AlCl3I on Al/Cu-terminated η2-CuAl(001) (axis setting b < c < a) was studied in rev-vdW-DF2 (remark: some starts fell apart, so it may be short-lived), where its nearest-neighbour Al_ads–Cu_surf distance equals 2.31 Å, its minimum Al(ads)-Al(surf) bond distance equals 3.07 Å, its nearest-neighbour Cl_ads–Al_surf distance equals 2.31 Å, its nearest-neighbour I_ads–Al_surf distance equals 2.83 Å, its longest Al-Cl bond length in the adsorbate equals 2.54 Å and its aluminum–iodine bond length in the adsorbate equals 2.75 Å.